Simulation summary

When a neutral Te atom on Si's site in clean Si(001)-2×1, with its top layer of P (2.36 nm² cell) is calculated with r2SCAN+rVV10, the mean length of the Te atom's bonds to the host (in the second atomic layer) is 2.75 Å, the mean length of the Te atom's bonds to the host (in the third atomic layer (between the dimer rows)) is 2.73 Å, the mean length of the Te atom's bonds to the host (in the third atomic layer (under a dimer row)) is 2.56 Å, the mean length of the Te atom's bonds to the host (in the fourth atomic layer (under a dimer row)) is 2.60 Å, the mean length of the Te atom's bonds to the host (in the sixth atomic layer) is 2.67 Å and the mean length of the Te atom's bonds to the host (in the ninth atomic layer) is 2.67 Å.